DFT results

gas-phase dissociative ionization e⁻ + WO2Me2 → W(O)Me2 + O⁺ + 2 e⁻ by r2SCAN-D4//ωB97X-D3(BJ) (remark: not checked against measurements; a ground state's spin is unsure) -> thermochemical threshold energy at 0 K 21.62 eV
electron-induced dipolar dissociation (DD) of an isolated NCl molecule into N⁺ and Cl⁻ by r2SCAN-D4//ωB97X-D3(BJ) (remark: not checked against measurements) -> thermochemical threshold energy at 0 K 14.25 eV
Si2N2O (Cmc21, #36), H interstitial (H_i), spin-polarized, total moment 1 μB at charge state 0 and 0 μB at charge state -1 by HISS (remark: one charge is never the lowest (negative U); one vibration describes it poorly; such values missed their lab check) -> Huang Rhys factor (charge 0, from the geometry of charge -1) 50, effective phonon energy (charge 0, along the 0/-1 configuration coordinate) 51 meV, Huang Rhys factor (charge -1, from the geometry of charge 0) 22, effective phonon energy (charge -1, along the 0/-1 configuration coordinate) 106 meV, emission width at 0 K (hole capture at charge -1) 0.67 eV
4H-SiC, Li incorporated on the Si sublattice (Li_Si), Wyckoff 2a site, 4-fold coordinated by C, mean neighbour distance 1.88 Å by r2SCAN -> distance from the Li atom to its nearest neighbour, C (charge 0) 2.07 Å, displacement of the Li atom from the lattice site (charge 0) 0.05 Å, distance from the Li atom to its nearest neighbour, C (charge -1) 1.95 Å, displacement of the Li atom from the lattice site (charge -1) 0.10 Å
reaction Al(iPr-amd)* → Al* + iPr-amd* on Cu(111), iPr-amd: N,N'-diisopropylacetamidinate by optB88-vdW//rev-vdW-DF2 (remark: this method puts whole depositions too far uphill) -> reaction energy (each species adsorbed separately) 1.81 eV
ZrSiO4 (I41/amd), vacancy of Si, charge -1, spin 1/2, about C1 symmetry, nucleus: Zr with 8 O at 1.95 to 2.37 Å, 4.3 Å from the atom with the most spin by HSE06 (remark: the state is in doubt; the isotropic part is numerically unsure by about 3 MHz; the isotropic part lacks core polarization) -> isotropic ⁹¹Zr hyperfine coupling a -3.51 MHz
CdI2-type HfS2, Zr incorporated on the Hf sublattice (Zr_Hf), chemical potentials referenced to the elemental phases by r2SCAN+rVV10 with HSE06 band edges (remark: not checked against measurements) -> formation energy with Fermi level in mid gap 0.02 eV, most stable charge with Fermi level in mid gap 0.00 e
the bcc Mo(001) / Al-terminated θ-CuAl2(001) junction, listed from the bottom up, matched at 4:1 surface cells, strained by up to 2.5%, each crystal's close-packed rows turned from the last one's by 45° by r2SCAN (remark: an idealized interface) -> interlayer spacing (between the lower Mo and the upper CuAl2) 1.62 Å, shortest Mo-Al distance (between the lower Mo and the upper CuAl2) 2.68 Å, shortest Mo-Cu distance (between the lower Mo and the upper CuAl2) 2.95 Å